HSE06 on r²SCAN geometries gives an O atom (bonded to 1 In, 1 Ga and 2 Zn; 3.14 Å from the defect) at an O vacancy holding two H (charge +2; as one H on metal and a hydroxyl; the missing O was bonded to 4 In; nearest metals In at 2.3 Å, In at 2.3 Å, In at 2.3 Å, In at 2.6 Å and Ga at 3.6 Å) in a-InGaZnO₄ at a low density of 5.53 g/cm³ (remark: such values missed their lab check; a learned potential made the glass) a ¹⁷O quadrupolar coupling constant C_Q of -3.36 MHz.